Calculated properties

1. gas-phase dissociative ionization e⁻ + Sn(OH)(iPr-amd) → Sn(OH)⁺ + iPr-amd + 2 e⁻, iPr-amd: N,N'-diisopropylacetamidinato: PBE0-D3(BJ)//ωB97X-D3(BJ) (remark: not checked against measurements) thermochemical onset at 0 K 10.25 eV
2. the gas-phase dissociative electron attachment e⁻ + SeCl(NiPr2) → SeCl + NiPr2⁻: PBE0-D3(BJ)//ωB97X-D3(BJ) (remark: not checked against measurements) thermochemical onset at 0 K 1.65 eV
3. gas-phase dissociative ionization e⁻ + TiCl2(NMe2)2 → TiCl2(NMe2) + NMe2⁺ (rearranged) + 2 e⁻: ωB97M-V//ωB97X-D3(BJ) (remark: not checked against measurements) thermochemical onset at 0 K 8.73 eV
4. gas-phase dissociative ionization e⁻ + SeMe(tBu) → SeMe + tBu⁺ + 2 e⁻: B2GP-PLYP-D3(BJ)//ωB97X-D3(BJ) (remark: not checked against measurements) thermochemical onset at 0 K 9.15 eV
5. the gas-phase dissociative electron attachment e⁻ + GaMe3(NCMe) → GaMe2(NCMe)⁻ (as loosely held pieces) + CH3, NCMe: acetonitrile: CCSD(T)//ωB97X-D3(BJ) (remark: not checked against measurements) thermochemical onset at 0 K 2.24 eV
6. the gas-phase dissociative electron attachment e⁻ + AsMe2(tBu) → AsMe2 + tBu⁻: B2GP-PLYP-D3(BJ)//ωB97X-D3(BJ) (remark: not checked against measurements) thermochemical onset at 0 K 2.57 eV
7. gas-phase dissociative ionization e⁻ + Mo(vtms)(CO)5 → Mo(CO)5 + SiMe3(vinyl)⁺ + 2 e⁻, vtms: vinyltrimethylsilane: r2SCAN-D4//ωB97X-D3(BJ) (remark: not checked against measurements) thermochemical onset at 0 K 10.01 eV
8. dissociative electron ionisation of an isolated WF5(NH2) molecule into WF4(NH2)⁺, atomic fluorine and 2 outgoing electrons: CCSD(T)//ωB97X-D3(BJ) (remark: not checked against measurements) thermochemical onset at 0 K 12.92 eV